Calculated properties

DD-PBE0 run on GeH3BCl5NSi [P2_1/m], 1 GPa finished: calculated E_g (direct) = 8.087 eV
LMBJ run on LiMgFeO3 [Imm2], +1.5% uniaxial strain along [001] finished: maximum site-projected spin moment = 4.089 μB
r2SCAN run on MnAlB [C2/m] finished: volume per atom = 10 Å^3/atom
PBEsol run on AgSn2Sb [R-3m], -1.5% biaxial strain in the (0001) plane finished: volume per atom = 25 Å^3/atom